harmonic transition-state theory on RPBE//rev-vdW-DF2 run on *SiBr3I → *SiBr3 + *I on TaSi2(10-12) (Si-terminated) (remark: the reactant is unbound in this method, so this means little) finished: log10(k_1/s⁻¹), forward step, T = 200 °C = 9.5, log10(k_1/s⁻¹), forward step, T = 300 °C = 10.1, log10(k_1/s⁻¹), forward step, T = 400 °C = 10.5
harmonic transition-state theory on optB88-vdW//rev-vdW-DF2 run on the reaction RhCp(CO)2* + H* → Rh(CO)2* + CpH* on Rh(111) precovered with 12.7 H per nm², 1.57 nm² cell (remark: the same calculation in rev-vdW-DF2 missed its lab check on clean surfaces' barriers; the barrier may be too high, as the path starts above the reactants' lowest state; no saddle was found on the path; may be too fast, as any rise to the separated fragments isn't counted) finished: lg(k_f/s⁻¹) at 200 °C, site-normalised, unit coverages = -10.1, lg(k_f/s⁻¹) at 300 °C, site-normalised, unit coverages = -5.6, lg(k_f/s⁻¹) at 400 °C, site-normalised, unit coverages = -2.4
harmonic transition-state theory on RPBE//rev-vdW-DF2 run on dissociation of adsorbed C2H2 into adsorbed CHC and H on Mo(321) finished: log10(k_1/s⁻¹), forward step, T = 200 °C = 5.4, log10(k_1/s⁻¹), forward step, T = 300 °C = 6.8, log10(k_1/s⁻¹), forward step, T = 400 °C = 7.9, log10 of the backward rate constant in site⁻¹ s⁻¹ at 300 °C and unit coverages = 4.0, log10 of the reactive sticking coefficient at 300 °C = 0.0
harmonic transition-state theory on r²SCAN+rVV10//rev-vdW-DF2 run on surface decomposition of SiHCH3* to SiCH3* + H* on the Si termination of TiSi2(111) in the C54 phase (remark: the same calculation in rev-vdW-DF2 missed its lab check on barriers) finished: log10(k_1/s⁻¹), forward step, T = 200 °C = 8.2, log10(k_1/s⁻¹), forward step, T = 300 °C = 9.0, log10(k_1/s⁻¹), forward step, T = 400 °C = 9.6, log10 of the backward rate constant in site⁻¹ s⁻¹ at 300 °C and unit coverages = 9.1
harmonic transition-state theory on rev-vdW-DF2 run on *CH3CO → *CH2CO + *H on CoSi2(111) (Si-terminated) (remark: this method missed its lab check on barriers) finished: log10(k_1/s⁻¹), forward step, T = 200 °C = 0.6, log10(k_1/s⁻¹), forward step, T = 300 °C = 2.7, log10(k_1/s⁻¹), forward step, T = 400 °C = 4.2, log10 of the backward rate constant in site⁻¹ s⁻¹ at 300 °C and unit coverages = 3.7
harmonic transition-state theory on rev-vdW-DF2 run on SiH2F* → SiH2* + F* on the Si-terminated tetragonal MoSi2(112) surface (remark: this method missed its lab check on barriers) finished: log10(k_1/s⁻¹), forward step, T = 200 °C = 4.8, log10(k_1/s⁻¹), forward step, T = 300 °C = 6.1, log10(k_1/s⁻¹), forward step, T = 400 °C = 6.9, log10 of the backward rate constant in site⁻¹ s⁻¹ at 300 °C and unit coverages = 2.5
harmonic transition-state theory on RPBE//rev-vdW-DF2 run on *SiClF → *SiCl + *F on Mo3Si(110) (Si-terminated) finished: log10(k_1/s⁻¹), forward step, T = 200 °C = 6.9, log10(k_1/s⁻¹), forward step, T = 300 °C = 7.9, log10(k_1/s⁻¹), forward step, T = 400 °C = 8.7, log10 of the backward rate constant in site⁻¹ s⁻¹ at 300 °C and unit coverages = 6.9
harmonic transition-state theory on RPBE//rev-vdW-DF2 run on the reaction CNH* → CN* + H* on Si/Ti-terminated Ti5Si3(0001) (remark: its magnetic state may differ from rev-vdW-DF2's; the program warned about an electronic state) finished: log10(k_1/s⁻¹), forward step, T = 200 °C = 5.4, log10(k_1/s⁻¹), forward step, T = 300 °C = 6.8, log10(k_1/s⁻¹), forward step, T = 400 °C = 7.9
harmonic transition-state theory on rev-vdW-DF2 run on splitting of Al(CH3)Cl2* into AlCl2* and CH3* on the Al3Ti(110) surface with aluminum as the outermost layer (remark: this method missed its lab check on barriers) finished: log10(k_1/s⁻¹), forward step, T = 200 °C = 8.6, log10(k_1/s⁻¹), forward step, T = 300 °C = 9.2, log10(k_1/s⁻¹), forward step, T = 400 °C = 9.6, log10 of the backward rate constant in site⁻¹ s⁻¹ at 300 °C and unit coverages = 11.7, log10 of the reactive sticking coefficient at 300 °C = 0.0
harmonic transition-state theory on RPBE//rev-vdW-DF2 run on the reaction CH3N* → CH2N* + H* on Al/Rh-terminated RhAl(110) finished: log10(k_1/s⁻¹), forward step, T = 200 °C = 2.8, log10(k_1/s⁻¹), forward step, T = 300 °C = 4.5, log10(k_1/s⁻¹), forward step, T = 400 °C = 5.7, log10 of the backward rate constant in site⁻¹ s⁻¹ at 300 °C and unit coverages = 5.6
harmonic transition-state theory on optB88-vdW//rev-vdW-DF2 run on cyclo[C(O)CCHCHCHCHCHCH]_ad + O_ad → cyclo[C(O)CCCHCHCHCHCH]_ad + OH_ad on the (111) surface of Cu (remark: the same calculation in rev-vdW-DF2 missed its lab check on barriers) finished: lg(k_f/s⁻¹) at 200 °C, site-normalised, unit coverages = 2.2, lg(k_f/s⁻¹) at 300 °C, site-normalised, unit coverages = 4.3, lg(k_f/s⁻¹) at 400 °C, site-normalised, unit coverages = 5.8, log10 of the backward rate constant in site⁻¹ s⁻¹ at 300 °C and unit coverages = 4.5
harmonic transition-state theory on optB88-vdW//rev-vdW-DF2 run on the reaction CC(O)O* → CO2* + C* on Ir(211) (remark: the same calculation in rev-vdW-DF2 missed its lab check on barriers) finished: log10(k_1/s⁻¹), forward step, T = 200 °C = 3.1, log10(k_1/s⁻¹), forward step, T = 300 °C = 5.0, log10(k_1/s⁻¹), forward step, T = 400 °C = 6.4, log10 of the backward rate constant in site⁻¹ s⁻¹ at 300 °C and unit coverages = 3.4
harmonic transition-state theory on optB88-vdW//rev-vdW-DF2 run on CH3NH* → CH3* + NH* on the Ni/Si-terminated NiSi(010) surface (b < a < c) (remark: the same calculation in rev-vdW-DF2 missed its lab check on barriers) finished: log10(k_1/s⁻¹), forward step, T = 200 °C = -5.5, log10(k_1/s⁻¹), forward step, T = 300 °C = -2.2, log10(k_1/s⁻¹), forward step, T = 400 °C = 0.1, log10 of the backward rate constant in site⁻¹ s⁻¹ at 300 °C and unit coverages = -10.7
harmonic transition-state theory on rev-vdW-DF2 run on HCHO_ad → CH2_ad + O_ad on δ-Ni2Si (100) (Ni-terminated, axes b < a < c) (remark: this method missed its lab check on barriers) finished: log10(k_1/s⁻¹), forward step, T = 200 °C = 6.3, log10(k_1/s⁻¹), forward step, T = 300 °C = 7.5, log10(k_1/s⁻¹), forward step, T = 400 °C = 8.3, log10 of the backward rate constant in site⁻¹ s⁻¹ at 300 °C and unit coverages = 2.9, log10 of the reactive sticking coefficient at 300 °C = -0.6
harmonic transition-state theory on rev-vdW-DF2 run on transfer of one H atom from adsorbed cyclo[CCCHCHCHCH] to the surface, giving cyclo[CCCCHCHCH]*, on the aluminum-terminated (100) facet of RuAl (remark: this method missed its lab check on barriers) finished: log10(k_1/s⁻¹), forward step, T = 200 °C = -2.7, log10(k_1/s⁻¹), forward step, T = 300 °C = 0.0, log10(k_1/s⁻¹), forward step, T = 400 °C = 1.9, log10 of the backward rate constant in site⁻¹ s⁻¹ at 300 °C and unit coverages = 4.5
harmonic transition-state theory on r²SCAN+rVV10//rev-vdW-DF2 run on elementary step *ZnF → *Zn + *F on Ru(0001) (remark: the same calculation in rev-vdW-DF2 missed its lab check on barriers) finished: log10(k_1/s⁻¹), forward step, T = 200 °C = 8.0, log10(k_1/s⁻¹), forward step, T = 300 °C = 8.7, log10(k_1/s⁻¹), forward step, T = 400 °C = 9.2, log10 of the backward rate constant in site⁻¹ s⁻¹ at 300 °C and unit coverages = 10.3
harmonic transition-state theory on rev-vdW-DF2 run on the reaction Ti(N(CH3)2)Cl* → Ti(N(CH3)2)* + Cl* on Al-terminated γ-TiAl(110) (remark: this method missed its lab check on barriers) finished: log10(k_1/s⁻¹), forward step, T = 200 °C = 1.9, log10(k_1/s⁻¹), forward step, T = 300 °C = 3.7, log10(k_1/s⁻¹), forward step, T = 400 °C = 5.0, log10 of the backward rate constant in site⁻¹ s⁻¹ at 300 °C and unit coverages = 12.5
harmonic transition-state theory on rev-vdW-DF2 run on Ni(CH2CHCH2)* → Ni* + CH2CHCH2* on the Si-terminated (111) surface of NiSi2 (remark: this method missed its lab check on barriers; the saddle is mainly another motion than the bond's breaking) finished: log10(k_1/s⁻¹), forward step, T = 200 °C = 3.4, log10(k_1/s⁻¹), forward step, T = 300 °C = 5.0, log10(k_1/s⁻¹), forward step, T = 400 °C = 6.1, log10 of the backward rate constant in site⁻¹ s⁻¹ at 300 °C and unit coverages = 8.3
harmonic transition-state theory on optB88-vdW//rev-vdW-DF2 run on reaction Ni(CH2CHCH)(Cp)* → Ni(Cp)* + CH2CHCH* on Ni(111) (remark: the same calculation in rev-vdW-DF2 missed its lab check on barriers) finished: log10(k_1/s⁻¹), forward step, T = 200 °C = 10.8, log10(k_1/s⁻¹), forward step, T = 300 °C = 11.2, log10(k_1/s⁻¹), forward step, T = 400 °C = 11.4, log10 of the backward rate constant in site⁻¹ s⁻¹ at 300 °C and unit coverages = 11.5
harmonic transition-state theory on r²SCAN+rVV10//rev-vdW-DF2 run on dissociation of adsorbed Al(CH3)2Cl into adsorbed Al(CH3)2 and Cl on W(110) (remark: the same calculation in rev-vdW-DF2 missed its lab check on barriers; it probably has a faster way to split) finished: log10(k_1/s⁻¹), forward step, T = 200 °C = 12.1, log10(k_1/s⁻¹), forward step, T = 300 °C = 12.2, log10(k_1/s⁻¹), forward step, T = 400 °C = 12.3, log10 of the backward rate constant in site⁻¹ s⁻¹ at 300 °C and unit coverages = 8.4, log10 of the reactive sticking coefficient at 300 °C = 0.0
harmonic transition-state theory on rev-vdW-DF2 run on surface reaction ScCl* → Sc* + Cl* on the Al/Sc-terminated Al3Sc(111) surface (remark: this method missed its lab check on barriers; the saddle has no imaginary mode on a rigid slab) finished: log10(k_1/s⁻¹), forward step, T = 200 °C = 2.1, log10(k_1/s⁻¹), forward step, T = 300 °C = 3.9, log10(k_1/s⁻¹), forward step, T = 400 °C = 5.2, log10 of the backward rate constant in site⁻¹ s⁻¹ at 300 °C and unit coverages = 12.4
harmonic transition-state theory on optB88-vdW//rev-vdW-DF2 run on reaction SiF2CH3* → SiFCH3* + F* on Ru/Si-terminated CsCl-type RuSi(110) (remark: the same calculation in rev-vdW-DF2 missed its lab check on barriers) finished: log10(k_1/s⁻¹), forward step, T = 200 °C = 5.5, log10(k_1/s⁻¹), forward step, T = 300 °C = 6.7, log10(k_1/s⁻¹), forward step, T = 400 °C = 7.6, log10 of the backward rate constant in site⁻¹ s⁻¹ at 300 °C and unit coverages = 11.0
harmonic transition-state theory on RPBE//rev-vdW-DF2 run on reaction CoCp(CO)* → Co(CO)* + (Cp)* on Co(0001) (remark: the saddle has no imaginary mode on a rigid slab; the barrier may be far too high, as the path may not begin at the reactant's lowest pose) finished: log10(k_1/s⁻¹), forward step, T = 200 °C = 0.1, log10(k_1/s⁻¹), forward step, T = 300 °C = 2.4, log10(k_1/s⁻¹), forward step, T = 400 °C = 4.0, log10 of the backward rate constant in site⁻¹ s⁻¹ at 300 °C and unit coverages = 9.7
harmonic transition-state theory on optB88-vdW//rev-vdW-DF2 run on decomposition of adsorbed IrH(PF3) to adsorbed IrH and adsorbed PF3 on Al/Ir-terminated IrAl(110) (remark: the same calculation in rev-vdW-DF2 missed its lab check on barriers; only an estimate, as no saddle converged) finished: log10(k_1/s⁻¹), forward step, T = 200 °C = 0.4, log10(k_1/s⁻¹), forward step, T = 300 °C = 2.4, log10(k_1/s⁻¹), forward step, T = 400 °C = 3.9, log10 of the backward rate constant in site⁻¹ s⁻¹ at 300 °C and unit coverages = 5.4